Calculated properties

At the revPBE level, IrCoSi2 in P21 (remark: doubtful: it includes the strain energy of another functional's geometry) shows a formation enthalpy of -0.54 eV/atom.
According to LDA, B1 zirconium(III) nitride (remark: doubtful: it includes the strain energy of another functional's geometry) has a formation enthalpy of -2.41 eV/atom. In the lab, it shows a formation enthalpy of -87 kcal/mol (298 K).